According to DFT (r2SCAN), orthorhombic LaTiAsO$_{2}$ [Cmcm] has a root mean square displacement (RMSD) of La along the crystallographic a axis at 298 K of 0.063 angstrom, a b-axis RMS displacement of La at 298 K of 0.063 angstrom, a La c-axis RMS displacement at 298 K of 0.070 angstrom, a root mean square displacement (RMSD) of Ti along the crystallographic a axis at 298 K of 0.098 angstrom, a b-axis RMS displacement of Ti at 298 K of 0.060 angstrom and a Ti c-axis RMS displacement at 298 K of 0.078 angstrom. At the r2SCAN+U level, Cu3Ni(OH)6Cl2 [R-3m] shows a H c-axis RMS displacement at 298 K of 0.170 angstrom, a root mean square atomic displacement (H, ⊥ c, 298 K) of 0.146 angstrom, a Cl c-axis RMS displacement at 298 K of 0.106 angstrom and a root mean square atomic displacement (Cl, ⊥ c, 298 K) of 0.121 angstrom. According to r2SCAN+U, monoclinic Ba$_{2}$FeScO$_{5}$ [P2$_{1}$/m] has a root mean square displacement (RMSD) of Sc along the crystallographic a axis at 298 K of 0.073 angstrom, a b-axis RMS displacement of Sc at 298 K of 0.061 angstrom, a Sc c-axis RMS displacement at 298 K of 0.071 angstrom, a root mean square displacement (RMSD) of O along the crystallographic a axis at 298 K of 0.101 angstrom, a b-axis RMS displacement of O at 298 K of 0.102 angstrom and an O c-axis RMS displacement at 298 K of 0.098 angstrom. At the r2SCAN+U level, monoclinic Ba$_{2}$VO$_{4}$ [P2$_{1}$/c] shows a root mean square displacement (RMSD) of Ba along the crystallographic a axis at 298 K of 0.104 angstrom, a b-axis RMS displacement of Ba at 298 K of 0.087 angstrom, a Ba c-axis RMS displacement at 298 K of 0.098 angstrom, a root mean square displacement (RMSD) of V along the crystallographic a axis at 298 K of 0.080 angstrom, a b-axis RMS displacement of V at 298 K of 0.076 angstrom and a V c-axis RMS displacement at 298 K of 0.082 angstrom. At the DFT (r2SCAN) level, orthorhombic KGa(SeO$_{3}$)$_{2}$ [Pnma] shows a root mean square displacement (RMSD) of Se along the crystallographic a axis at 298 K of 0.081 angstrom, a b-axis RMS displacement of Se at 298 K of 0.079 angstrom, a Se c-axis RMS displacement at 298 K of 0.088 angstrom, a root mean square displacement (RMSD) of O along the crystallographic a axis at 298 K of 0.103 angstrom, a b-axis RMS displacement of O at 298 K of 0.106 angstrom and an O c-axis RMS displacement at 298 K of 0.114 angstrom. According to r2SCAN+rVV10, monoclinic VTe$_{2}$ [C2/m] has a root mean square displacement (RMSD) of V along the crystallographic a axis at 298 K of 0.135 angstrom, a b-axis RMS displacement of V at 298 K of 0.113 angstrom, a V c-axis RMS displacement at 298 K of 0.100 angstrom, a root mean square displacement (RMSD) of Te along the crystallographic a axis at 298 K of 0.093 angstrom, a b-axis RMS displacement of Te at 298 K of 0.093 angstrom and a Te c-axis RMS displacement at 298 K of 0.109 angstrom. According to DFT (r2SCAN), BaPtH4 [Immm] has a root mean square displacement (RMSD) of Ba along the crystallographic a axis at 298 K of 0.115 angstrom, a b-axis RMS displacement of Ba at 298 K of 0.134 angstrom, a Ba c-axis RMS displacement at 298 K of 0.111 angstrom, a root mean square displacement (RMSD) of Pt along the crystallographic a axis at 298 K of 0.102 angstrom, a b-axis RMS displacement of Pt at 298 K of 0.118 angstrom and a Pt c-axis RMS displacement at 298 K of 0.107 angstrom. According to DFT (r2SCAN), orthorhombic MgB$_{4}$ [Pnma] has a root mean square displacement (RMSD) of Mg along the crystallographic a axis at 298 K of 0.086 angstrom, a b-axis RMS displacement of Mg at 298 K of 0.119 angstrom, a Mg c-axis RMS displacement at 298 K of 0.070 angstrom, a root mean square displacement (RMSD) of B along the crystallographic a axis at 298 K of 0.065 angstrom, a b-axis RMS displacement of B at 298 K of 0.059 angstrom and a B c-axis RMS displacement at 298 K of 0.064 angstrom. At the DFT (r2SCAN) level, monoclinic B$_{8}$O [Pm] shows a root mean square displacement (RMSD) of B along the crystallographic a axis at 298 K of 0.056 angstrom, a b-axis RMS displacement of B at 298 K of 0.056 angstrom, a B c-axis RMS displacement at 298 K of 0.056 angstrom, a root mean square displacement (RMSD) of O along the crystallographic a axis at 298 K of 0.062 angstrom, a b-axis RMS displacement of O at 298 K of 0.047 angstrom and an O c-axis RMS displacement at 298 K of 0.055 angstrom. According to r2SCAN+rVV10, rhombohedral Rb$_{2}$K$_{2}$BeAs$_{2}$ [R-3m] has a Rb c-axis RMS displacement at 298 K of 0.164 angstrom, a root mean square atomic displacement (Rb, ⊥ c, 298 K) of 0.182 angstrom, a K c-axis RMS displacement at 298 K of 0.240 angstrom, a root mean square atomic displacement (K, ⊥ c, 298 K) of 0.166 angstrom, a Be c-axis RMS displacement at 298 K of 0.156 angstrom and a root mean square atomic displacement (Be, ⊥ c, 298 K) of 0.141 angstrom. At the r2SCAN+U level, orthorhombic TmCrO$_{3}$ shows a root mean square displacement (RMSD) of O along the crystallographic a axis at 298 K of 0.067 angstrom, a b-axis RMS displacement of O at 298 K of 0.073 angstrom and an O c-axis RMS displacement at 298 K of 0.069 angstrom. According to r2SCAN+U, rhombohedral MnIn$_{2}$SnO$_{6}$ [R3] has a Mn c-axis RMS displacement at 298 K of 0.085 angstrom, a root mean square atomic displacement (Mn, ⊥ c, 298 K) of 0.074 angstrom, an In c-axis RMS displacement at 298 K of 0.070 angstrom, a root mean square atomic displacement (In, ⊥ c, 298 K) of 0.063 angstrom, a Sn c-axis RMS displacement at 298 K of 0.064 angstrom and a root mean square atomic displacement (Sn, ⊥ c, 298 K) of 0.058 angstrom. At the r2SCAN+U level, rhombohedral TiVO$_{3}$ [R3c] shows a Ti c-axis RMS displacement at 298 K of 0.061 angstrom, a root mean square atomic displacement (Ti, ⊥ c, 298 K) of 0.062 angstrom, a V c-axis RMS displacement at 298 K of 0.061 angstrom, a root mean square atomic displacement (V, ⊥ c, 298 K) of 0.061 angstrom, an O c-axis RMS displacement at 298 K of 0.072 angstrom and a root mean square atomic displacement (O, ⊥ c, 298 K) of 0.070 angstrom. At the DFT (r2SCAN) level, SrGaAlS4 [P4/nbm] shows a S c-axis RMS displacement at 298 K of 0.092 angstrom and a root mean square atomic displacement (S, ⊥ c, 298 K) of 0.106 angstrom. At the DFT (r2SCAN) level, YFe2Ge2 [I4/mmm] shows an Y c-axis RMS displacement at 298 K of 0.086 angstrom, a root mean square atomic displacement (Y, ⊥ c, 298 K) of 0.071 angstrom, a Fe c-axis RMS displacement at 298 K of 0.071 angstrom, a root mean square atomic displacement (Fe, ⊥ c, 298 K) of 0.086 angstrom, a Ge c-axis RMS displacement at 298 K of 0.077 angstrom and a root mean square atomic displacement (Ge, ⊥ c, 298 K) of 0.077 angstrom. According to DFT (r2SCAN), orthorhombic Cs$_{2}$LiNd(BO$_{3}$)$_{2}$ [Pbcm] has a root mean square displacement (RMSD) of O along the crystallographic a axis at 298 K of 0.100 angstrom, a b-axis RMS displacement of O at 298 K of 0.123 angstrom and an O c-axis RMS displacement at 298 K of 0.124 angstrom. According to r2SCAN+rVV10, monoclinic Ba$_{2}$SiS$_{4}$ [P2$_{1}$/m] has a root mean square displacement (RMSD) of Ba along the crystallographic a axis at 298 K of 0.115 angstrom, a b-axis RMS displacement of Ba at 298 K of 0.118 angstrom, a Ba c-axis RMS displacement at 298 K of 0.101 angstrom, a root mean square displacement (RMSD) of Si along the crystallographic a axis at 298 K of 0.098 angstrom, a b-axis RMS displacement of Si at 298 K of 0.097 angstrom and a Si c-axis RMS displacement at 298 K of 0.096 angstrom. According to DFT (r2SCAN), Ti2FePdSb2 [I-42d] has a Ti c-axis RMS displacement at 298 K of 0.072 angstrom, a root mean square atomic displacement (Ti, ⊥ c, 298 K) of 0.072 angstrom, a Fe c-axis RMS displacement at 298 K of 0.067 angstrom, a root mean square atomic displacement (Fe, ⊥ c, 298 K) of 0.068 angstrom, a Pd c-axis RMS displacement at 298 K of 0.069 angstrom and a root mean square atomic displacement (Pd, ⊥ c, 298 K) of 0.068 angstrom. At the DFT (r2SCAN) level, orthorhombic ZrCuSi [Pnma] shows a root mean square displacement (RMSD) of Si along the crystallographic a axis at 298 K of 0.071 angstrom, a b-axis RMS displacement of Si at 298 K of 0.063 angstrom and a Si c-axis RMS displacement at 298 K of 0.071 angstrom. At the DFT (r2SCAN) level, monoclinic Ca$_{2}$AlSbO$_{6}$ [P2$_{1}$/c] shows a root mean square displacement (RMSD) of Ca along the crystallographic a axis at 298 K of 0.076 angstrom, a b-axis RMS displacement of Ca at 298 K of 0.078 angstrom, a Ca c-axis RMS displacement at 298 K of 0.076 angstrom, a root mean square displacement (RMSD) of Al along the crystallographic a axis at 298 K of 0.060 angstrom, a b-axis RMS displacement of Al at 298 K of 0.059 angstrom and an Al c-axis RMS displacement at 298 K of 0.058 angstrom. According to DFT (r2SCAN), orthorhombic BaCuTiS$_{3}$ [Cmcm] has a root mean square displacement (RMSD) of Ba along the crystallographic a axis at 298 K of 0.082 angstrom, a b-axis RMS displacement of Ba at 298 K of 0.095 angstrom, a Ba c-axis RMS displacement at 298 K of 0.113 angstrom, a root mean square displacement (RMSD) of Cu along the crystallographic a axis at 298 K of 0.106 angstrom, a b-axis RMS displacement of Cu at 298 K of 0.100 angstrom and a Cu c-axis RMS displacement at 298 K of 0.098 angstrom. According to DFT (r2SCAN), orthorhombic Y$_{4}$GeO$_{8}$ [Pnma] has a root mean square displacement (RMSD) of O along the crystallographic a axis at 298 K of 0.094 angstrom, a b-axis RMS displacement of O at 298 K of 0.082 angstrom and an O c-axis RMS displacement at 298 K of 0.082 angstrom. At the DFT (r2SCAN) level, tetragonal LuBi$_{2}$O$_{4}$Cl [P4/mmm] shows a Cl c-axis RMS displacement at 298 K of 0.136 angstrom and a root mean square atomic displacement (Cl, ⊥ c, 298 K) of 0.124 angstrom. According to DFT (r2SCAN), orthorhombic-I HfO$_{2}$ [Pbca] has a root mean square displacement (RMSD) of Hf along the crystallographic a axis at 298 K of 0.051 angstrom, a b-axis RMS displacement of Hf at 298 K of 0.052 angstrom, a Hf c-axis RMS displacement at 298 K of 0.050 angstrom, a root mean square displacement (RMSD) of O along the crystallographic a axis at 298 K of 0.068 angstrom, a b-axis RMS displacement of O at 298 K of 0.066 angstrom and an O c-axis RMS displacement at 298 K of 0.065 angstrom.